Simulation summary

PBEsol gives La4Ga3FeO12 (P-1) a magnetic moment of 0.25 μB per atom.

LDA predicts that tetragonal Co6InNi (P4/mmm, no. 123) (cell parameters taken from NiCo6Al) has a magnetic moment of 1.06 μB per atom.

PBEsol predicts that tetragonal Co7Fe2Mn5 (P4/mmm, no. 123) has a magnetic moment of 2.10 μB per atom.

MGGAC gives tetragonal BaMnP2V (I-4m2, no. 119) (biaxial ε∥ = -2.25%, (001) plane) (remark: doubtful) a magnetic moment of 0.36 μB per atom.

In the lab, FeV (CuZn type, Pm-3m) shows a saturation moment per atom of 0.49 μB (0 K, ordered state). LDA predicts that tetragonal FeV (P4/mmm, no. 123) has a magnetic moment of 0.73 μB per atom.

HSE06 predicts that Y2MnPt4As3 (P-4m2) (on the lattice of Y2MnNi4As3) has a magnetic moment of 0.40 μB per atom.

As measured, GaMn2Ru (C1b, F-43m) has a saturation moment per atom of 0.1 μB (cubic film). TM predicts that tetragonal GaMn2Ru (P4/mmm, no. 123) (at p = 8 GPa) has a magnetic moment of 0.00 μB per atom.

BLYP predicts that cubic Co4CuZr (F-43m, no. 216) (parallel spin configuration) has a magnetic moment of 0.77 μB per atom.

r2SCAN gives orthorhombic CuMnSc2Sn4 (Amm2, no. 38) a magnetic moment of 0.32 μB per atom.

HSE06 predicts that orthorhombic CoFe4Ni2 (Fmm2, no. 42) has a magnetic moment of 2.13 μB per atom.

HSEsol gives MnReB8 (P2/m) (on the lattice of MnFeB8) a magnetic moment of 0.06 μB per atom.

r2SCAN gives rhombohedral Cl6NiSn (R-3, no. 148) a magnetic moment of 0.25 μB per atom.

r2SCAN gives BaVCoP2 (I-4m2) (at 3 GPa) a magnetic moment of 0.44 μB per atom.

TPSSh gives monoclinic Cd3Mg4MnS4Te4 (Cm, no. 8) (+4.5% [010] uniaxial strain, lateral dimensions fixed) a magnetic moment of 0.31 μB per atom.

PBEsol gives MnFePd2Ni4 (P4/mmm) (+1% biaxial strain in the (001) plane, other dimensions held) a magnetic moment of 1.24 μB per atom.

MGGAC predicts that monoclinic MoPt2Te6 (C2/m, no. 12) has a magnetic moment of 0.29 μB per atom.